the aqueous oxidation of the Ge-Si bond of Ge(SiH3)(OH)2-SiH3 (a cluster model of SiGe) by H2O2 with NH3, 3 further explicit waters, etchant at 1 mol/L, its parts already together, multistep oxidation
functional: ωB97M-V/SMD//B3LYP-D4
remark: this method missed its lab check
Gibbs energy of the reactant complex relative to the separated reactants (25 °C): 20.0 kJ/mol
Gibbs energy of the first transition state relative to the separated reactants (Si-O forms and H transfer, 25 °C): 39.6 kJ/mol
Gibbs energy of the first intermediate relative to the separated reactants (with the bond whole, 25 °C): 23.3 kJ/mol
Gibbs energy of the second transition state relative to the separated reactants (Ge-Si breaks, 25 °C): 46.2 kJ/mol
Gibbs energy of the second intermediate relative to the separated reactants (with the bond broken and nothing in its place, 25 °C): 15.7 kJ/mol
Gibbs energy of the third transition state relative to the separated reactants (Ge-O forms, Si-O forms and O-O breaks, 25 °C): 65.2 kJ/mol